First-principles data

We ran LAK on r2SCAN geometries on an O atom (bonded to 2 In and 1 Zn; 2.79 Å from the defect) at interstitial H (charge -1; as H on metal; nearest metals Ga at 1.7 Å, Zn at 1.8 Å, Zn at 2.1 Å, Zn at 3.3 Å and Ga at 3.7 Å) in low-density amorphous structure of InGaZnO$_4$ at 5.53 grams per cubic centimetre (remark: such values missed their lab check; a learned potential made the glass; usually not the lowest form at this charge; includes a lasting rearrangement of the glass) and found that its NQCC C_Q for ¹⁷O is 4.55 MHz.